Computed values

Compound	Symmetry	Case	Theory	Remark	Result
Se at the Σ9 (114)[1-10] symmetric tilt grain boundary in bcc Mo	-	substituting on the most open Mo site, one solute atom per 0.84 nm²	r2SCAN meta-GGA	this method missed its lab check	E$_{seg}$ relative to a substitutional site in bulk Mo (negative if bound) -1.12 eV
monolayer MoSe$_2$ with an adsorbed Mn_4 cluster	-	lowest total energy among the structures sampled, no cluster-surface reaction	HSE06+D3(BJ)//r2SCAN+rVV10	the same calculation in r2SCAN+rVV10 missed its lab check	island binding energy per atom with respect to well-separated adatoms (> 0 if bound) 0.56 eV; E$_{bind}$ per atom, free-atom reference (positive = stable) 1.35 eV
AlN (aluminium nitride)	-	B substitutional on Al adjacent to a Mg substitutional on Al, charge +1, spin 1, about Cs symmetry, nucleus: N with 3 Al at 1.89 to 1.92 Å, with the most spin	DD-PBE0 on HSE06 geometries	-	¹⁴N Fermi contact hyperfine constant 12.4 MHz; ¹⁴N anisotropic hyperfine constant b (A∥ = a + 2b) 18.5 MHz; ¹⁴N quadrupole coupling constant e²qQ/h 5.71 MHz; spin density integrated over the atom's Voronoi cell 0.816 electrons
La/V co-doped tetragonal ZrO$_2$ (P42/nmc) with 9.38% La and 9.38% V on the cation sites	-	0 GPa, Zr$_{26}$La$_3$V$_3$O$_{64}$ quasirandom supercell, single configuration	DFT (PBEsol)	not checked against measurements; the tetragonal cell is distorted, and is tetragonal only on average	pseudocubic short-axis length 5.123 Å; pseudocubic lattice parameter b$_{pc}$, with a$_{pc}$ ≤ b$_{pc}$ ≤ c$_{pc}$ 5.154 Å; longest edge of the pseudocubic cell 5.208 Å
wurtzite AlN alloyed with Mg and Ti at 16.7% and 16.7% of the cation sites, respectively	-	(0001) film, 0% biaxial strain, Al$_{32}$Mg$_8$Ti$_8$N$_{48}$ SQS cell, homogeneous polarization switching via the h-BN-like structure	r2SCAN meta-GGA	the same calculation in r2SCAN+rVV10 missed its lab check; real films switch at far lower fields	intrinsic coercive field for forward switching, from the steepest slope of the energy path 25.6 MV/cm; backward intrinsic coercive field (maximum-slope estimate from the switching path) 24.9 MV/cm
IrSi (iridium monosilicide)	Pnma, No. 62	freestanding 1.25-nm-thick (101)-oriented thin film, 18-atomic-layer slab, both surfaces Ir-terminated, unrelaxed spacing of 0.21 Å to the subsurface Si layer, T = 300 K, transport along [10$\bar{1}$]	r2SCAN meta-GGA	not checked against measurements; magnetic here, unlike the bulk, perhaps spuriously; functionals differ widely on its moments	ballistic Landauer conductance per unit width at μ − E$_F$ = -0.2 eV 5.90 G₀/nm; ballistic Landauer conductance per unit width at μ − E$_F$ = -0.1 eV 5.06 G₀/nm; ballistic Landauer conductance per unit width at μ − E$_F$ = +0.1 eV 2.97 G₀/nm; ballistic Landauer conductance per unit width at μ − E$_F$ = +0.2 eV 2.98 G₀/nm
CH$_3$CHC(ads) → CH$_2$CHC(ads) + H(ads) on the Ir(100) surface	-	-	rev-vdW-DF2	this method missed its lab check	E$_a$ from the adsorbed reactant 0.64 eV
abstraction reaction Al(C$_2$H$_5$)$_3$ + Cl → Al(CH$_3$CH)(C$_2$H$_5$)$_2$ + HCl in the gas phase	-	-	ωB97X-D3(BJ)	-	Al Hirshfeld charge (first product) 0.53 e; d(Cl–H) of the new bond in the second product 1.28 Å; BO_Mayer(Cl–H) of the new bond in product 2 0.99; Hirshfeld charge at the Cl center of the second product -0.13 e
amorphous In-Ga mixed oxide with a molar In-to-Ga ratio of 2:1	-	O atom (bonded to 2 In and 1 Ga; to 3 In and 1 Ga without the defect; 2.83 Å from the defect) at an O vacancy holding one H (charge +1; as H on metal; the missing O was bonded to 1 In and 2 Ga; nearest metals In at 1.6 Å, Ga at 1.9 Å, Ga at 3.2 Å, In at 3.2 Å and Ga at 3.3 Å)	r2SCAN meta-GGA	such values missed their lab check; a learned potential made the glass; includes a lasting rearrangement of the glass	oxygen-17 quadrupolar coupling C_Q 4.97 MHz; asymmetry η$_Q$ of the quadrupole coupling tensor 0.16
homogeneous gas reaction in which PtCl2(CO)2 oxidatively adds SiHCl3 to afford PtH(SiCl3)Cl2(CO)2	-	-	r2SCAN-D4//ωB97X-D3(BJ)	the same calculation in ωB97M-V missed its lab check on activation energies	enthalpy barrier at 298 K with respect to the free reactants on the singlet potential energy surface 117.2 kJ mol⁻¹
RuO$_2$ (ruthenia)	P4$_2$/mnm, No. 136	P at an interstitial site, lowest-energy P interstitial, CN = 3 O, off-lattice displacement of host Ru, reference reaction: PH$_3$ gives up P and forms H$_2$	r2SCAN meta-GGA	not checked against measurements; run without spin, though r2SCAN would give the crystal moments	energy of solution ΔE$_{sol}$ (ZPE not included) -0.13 eV; dissolution energy including zero-point vibrational energy -0.25 eV
Y$_2$O$_3$(111) (bixbyite), fluorinated with 9.3 F atoms per nm²	-	etch step *YF3 + HF(g) → *YF3-F + H (on 1 O), where F is shared with Y (HF splitting its H-F bond), 1.94 nm² slab model	r2SCAN+rVV10	not checked against measurements; an adsorbed atom ends beneath the surface; the surface has many forms, and lower ones may exist	ΔE of the same dissociation, separated reactants to lowest-energy product found, bonding not necessarily as in the equation -0.74 eV